DFT results

Task: estimate the r2SCAN result for a neutral selenium monovacancy (V<sub>Se</sub>) in roterbärite (BiCuPdSe<sub>3</sub>).
Answer: change of the net moment by a vacancy 0.00 μB

Q: What does r2SCAN give for Fe<sub>2</sub>Co<sub>5</sub>Ni<sub>5</sub> [P4/mmm] (elements: metals)?
A: The energy of the cheapest swap of two unlike atoms is 0.06 eV.

Task: estimate the r2SCAN result for the (010) face of Mn<sub>2</sub>Pd<sub>3</sub>Sn [C2/m].
Answer: surface energy 1.26 J/m2

Q: What does r²SCAN+rVV10 give for beta-Rb<sub>2</sub>C<sub>2</sub>O<sub>4</sub>?
A: The shear modulus is 10 GPa and the Young's modulus is 29 GPa.